DFT results

HSE gives BiSbIn2O6 (Pmn21) (+2% uniaxial strain along [001]) a computed E_gap of 3.08 eV. HSE gives NbRh4Al5 (P4/mmm, #123) a computed E_gap of 0.00 eV. DFT-LDA predicts that MgZr3 (I4/mmm, #139) (+0.75% biaxial strain in the (001) plane) has a computed E_gap of 0.00 eV. Experimentally, GaSb0.75As0.25 (alloy, F-43m) has a band gap of 0.68 eV (polycrystal, 300 K, optical). rVV10 predicts that ordered GaSb0.75As0.25 (P3m1, #156) has a computed E_gap of 0.00 eV.